Q: What does PBEsol give for tetragonal ordered In0.6Al0.4P [I-4m2]?
A: The me* is 0.16 m₀.

Task: estimate the r²SCAN result for trigonal ZrSiC2 [P3m1] (remark: doubtful).
Answer: me* 0.56 m₀

Task: estimate the PBEsol result for orthorhombic BaSrHfZrO6 [Pmmm] (+0.5% strain applied along the [001] axis).
Answer: me* 0.48 m₀

Task: estimate the rev-vdW-DF2 result for orthorhombic HgSbNI2 [Amm2].
Answer: me* 0.83 m₀

Q: What does PBE give for K2CuSb [Cmcm]?
A: The me* is 0.42 m₀.

Task: estimate the PBEsol result for trigonal LaY2LuO6 [P3m1] (remark: doubtful).
Answer: me* 1.52 m₀

Task: estimate the PBEsol result for Cs2PbSnCl6 [P4/mmm] (+5.4% shear strain between [110] and [001]).
Answer: me* 0.21 m₀

Q: What does PBE give for trigonal In2Al3BN6 [P3m1] (remark: doubtful: the gap is so narrow that the bands may be inverted)?
A: The me* is 0.20 m₀.

Q: What does r²SCAN give for monoclinic Li4GeCO6 [C2]?
A: The me* is 1.30 m₀.

Q: What does PBE+D3 give for rhombohedral Ba3Mg2CdB3O9F3 [R3]?
A: The me* is 0.53 m₀.

Q: What does PBE+D3(BJ) give for HfZrSnS6 [P3m1] (+1% biaxial strain in the (0001) plane)?
A: The me* is 0.57 m₀.

Task: estimate the PBE result for orthorhombic HfGe2SiO8 [Pmmm].
Answer: me* 0.34 m₀

Q: What does PBEsol give for monoclinic In2ScBN4 [Cm]?
A: The me* is 0.16 m₀.

Q: What does PBE+D3(BJ) give for tetragonal Bi2OSI2 [P-4m2]?
A: The me* is 0.21 m₀.

Task: estimate the LDA result for cubic indium fluoride (InF3) [Pm-3m] (-1.2% (001) biaxial strain).
Answer: me* 0.40 m₀

Task: estimate the optB88-vdW result for cubic HfAuAl [F-43m].
Answer: me* 0.33 m₀

Q: What does r²SCAN give for Na4SeSO8 [F222] (-3.6% uniaxial strain along [100])?
A: The me* is 0.64 m₀.

Task: estimate the PBE result for rhombohedral Zn2ScAl3O8 [R-3m].
Answer: me* 0.33 m₀

Q: What does PBE give for triclinic SnGeSeS3 [P1] (-1.5% strain applied along the [001] axis)?
A: The me* is 0.32 m₀.

Task: estimate the PBEsol result for In2Ga4ScAlSe12 [P1].
Answer: me* 0.18 m₀

Q: What does revPBE+D3(BJ) give for tetragonal ordered Ge0.5Si0.5O2 [I41md] (-0.5% strain applied along the [110] axis)?
A: The me* is 0.34 m₀.

Task: estimate the r²SCAN result for tetragonal yttrium oxytelluride (Y2O2Te) [I4/mmm] (+2% (001) biaxial strain).
Answer: me* 1.51 m₀

Task: estimate the PBEsol result for cubic strontium chloride (remark: doubtful).
Answer: me* 0.37 m₀

Q: What does RPBE give for monoclinic ordered Sc0.5Al0.5N [Cm] (keeping the ScGaN2 lattice)?
A: The me* is 0.36 m₀.

Task: estimate the PBE result for monoclinic Ga5AlP6 [Cm] (+1% (001) biaxial strain) (remark: doubtful).
Answer: me* 0.34 m₀

Task: estimate the LDA result for hexagonal ordered W0.5Mo0.5Te2 [P-6m2] (+3% (0001) biaxial strain).
Answer: me* 0.74 m₀

Q: What does r²SCAN give for cubic Sr2InVO6 [Fm-3m] (keeping the Sr2InTaO6 lattice)?
A: The me* is 2.36 m₀.

Q: What does mBJ give for monoclinic Sc3In3AlN7 [Cm] (+1% (001) biaxial strain)?
A: The me* is 0.64 m₀.

Task: estimate the RPBE result for tetragonal CsLaNb2O7 [P4/mmm].
Answer: me* 0.51 m₀

As measured, unstrained AgBr (phase not stated) has an electron mass of 0.288 m_e (4.2 K).
Q: What does LDA give for B3 silver bromide (+0.5% (001) biaxial strain)?
A: The me* is 0.18 m₀.

Q: What does LDA give for tetragonal Ba2ScGaO4F2 [I4/mmm] (+0.5% (110) biaxial strain)?
A: The me* is 0.49 m₀.

Task: estimate the rev-vdW-DF2 result for rhombohedral PbSiPSb [R3m].
Answer: me* 0.31 m₀